r2SCAN+D3(BJ) predicts that Bi1 Mg2 Te2 (P6_3/mmc) has a density of states within about 0.2 eV of the Fermi level of 0.800 states/eV per atom.
PW91 predicts that LiAs (P4/mmm) has a density of states within about 0.2 eV of the Fermi level of 0.259 states/eV per atom.
In experiments on unstrained ZrFe2 (MgCu2 type, Fd-3m), the ordered moment is 1.56 μB (for Fe). PBEsol predicts that C15 ZrFe2 (Fd-3m) (-1.5% uniaxial strain along [110]) has a density of states within about 0.2 eV of the Fermi level of 0.877 states/eV per atom, a spin polarisation near the Fermi level of -14.30 %, a largest spin moment on one atom of 1.731 μB, an energy relative to the unstrained cell of 2.226 meV/atom and a uniaxial stress, positive in tension of -3.185 GPa.
PBE predicts that MoPtSi (F-43m) has a density of states within about 0.2 eV of the Fermi level of 1.323 states/eV per atom and a mean Fermi velocity of 2.372 10⁵ m/s.
r2SCAN predicts that C15 YAl2 (-1% biaxial strain in the (001) plane) has a density of states within about 0.2 eV of the Fermi level of 0.528 states/eV per atom.
vdW-DF-cx gives S1 Se3 Zr2 (P3m1) (remark: doubtful) a density of states within about 0.2 eV of the Fermi level of 0.200 states/eV per atom.
vdW-DF2 gives La2 N1 P1 (R-3m) (-1.5% biaxial strain in the (0001) plane) (remark: doubtful) a density of states within about 0.2 eV of the Fermi level of 0.075 states/eV per atom.
PBEsol gives Ir1 Ni2 Ru1 Si4 (Pm) (at 6 GPa) a density of states within about 0.2 eV of the Fermi level of 0.323 states/eV per atom.